First-principles data

amorphous Al2O3 film surface with an areal OH density of 7.2/nm², reaction Hf(MeCp)2Me(OMe) → Hf(MeCp)2(OMe)* + Me* (Hf(MeCp)2Me(OMe) = methoxo(methyl)bis(methylcyclopentadienyl)hafnium), 2.22 nm² cell / r2SCAN+rVV10 (remark: one patch of a glass that a learned potential made; the slab has a lower form) / Bader charge of the reacting Al atom at the transition state: 2.58 e / Bader charge of the reacting O atom at the transition state: -1.40 e / Bader charge of the reacting Hf atom at the transition state: 2.37 e / Bader charge of the reacting C atom at the transition state: -0.61 e